When a free-standing (112) film of 6 cation layers cut from anatase (I41/amd) TiO2 (with 1 HCl taken up on each face per 29 Å² cell) is calculated with PBEsol on r2SCAN+rVV10 geometries (remark: not checked against measurements; these methods wrongly put other TiO2 phases below rutile), the energy relative to the bulk rutile (P42/mnm) phase and free HCl at 0 K is 17.4 meV per cation and the energy of the crystal that it was cut from relative to the bulk rutile (P42/mnm) phase is -63.4 meV per cation.